Simulation summary

HSE predicts that an atomically thin sheet of ZrTiSn2S4Se4 (remark: doubtful: it includes the strain energy of another functional's geometry) has an energy of mixing from TiSnS2Se2 and ZrSnS2Se2 as such sheets of 4.283 meV/atom.

GGA-PBEsol gives a neutral vacancy on the cobalt sublattice (next to 9 Co and 3 Ir) in intermetallic IrCo3 (P-6m2) (36-atom supercell, Co-rich conditions) a formation energy of 1.98 eV.